Simulation summary

According to r²SCAN+rVV10 with HSE06 band edges, the magnesium silicide (110) [Fm-3m]/lanthanum aluminate (10-14) [R-3c] heterointerface has a VBO (Mg2Si − LaAlO3) of 4.25 eV and a CBO (Mg2Si − LaAlO3) of -0.458 eV.
According to r²SCAN+rVV10, Pm-3m BaSnO3(100) on Fd-3m MgAl2O4(100) has a shortest interatomic distance across the interface of 1.93 Å.
According to r²SCAN+rVV10, a SrGa2Te4(110) [Cccm]/magnesium bromide (0001) [P-3m1] junction, fit 2 has a work per unit area to separate the interface into two free surfaces of 0.112 J/m2, a shortest interatomic distance across the interface of 3.70 Å and an interface dipole of 0.0661 eV.
According to r²SCAN+rVV10, a sodium fluoride (100) [Fm-3m]/copper indium diselenide (110) [I-42d] junction has a work per unit area to separate the interface into two free surfaces of 0.235 J/m2, a shortest interatomic distance across the interface of 2.22 Å and an interface dipole of -1.50 eV.